Computed values

Crystal; Space group; System; Theory; Result
orthorhombic AcCuCdSe₃; Cmcm, No. 63; -; r²SCAN; ΔEf -1.2 eV/atom
orthorhombic Rb₄ZrTe₃Se; Pnma, No. 62; gap: HSE06, wavelength: 589, thickness: 500; an independent-particle absorption spectrum (r2SCAN, shifted to HSE06's gap); "computed optical absorption edge minus bandgap 0.02 eV; refractive index at a wavelength of 589 nm 2.22; birefringence (λ = 589 nm) 0.080"
orthorhombic Pt₂Ge₃; Pnma, No. 62; -; r²SCAN; "density 11.47 g/cc; energy relative to competing phases -26 meV atom⁻¹; cohesive energy 5.01 eV/atom; density of states at the Fermi level 0.21 per eV per atom"
tetragonal NdSbTe; P4/nmm, No. 129; -; GGA-PBEsol; "full-QHA αV/3 at 300 K (PBEsol) 12.8 ppm/°C; absolute ratio of negative- to positive-Grüneisen mode contributions to thermal expansion at 300 K (PBEsol) 0.0 %; PBEsol thermal expansion mismatch with 8 × 10⁻⁶/K (average linear coefficient from 300 to 1000 K) 4.2 ppm/°C"
monoclinic LiBe₂F₅; C2/c, No. 15; -; r2SCAN+rVV10; "density 2.29 g/cc; energy relative to competing phases 24 meV atom⁻¹; cohesive energy 5.16 eV/atom"
monoclinic Li₂SbO(BO₃); Cc, No. 9; -; PBE0; electronic band gap at the PBE0 level 5.52 eV
D022 VAl₃; -; -; GGA-PBE; magnetic moment per atom 0.0 μB per atom
Cr2S3; Immm; -; r2SCAN+rVV10; volume 18 A^3/atom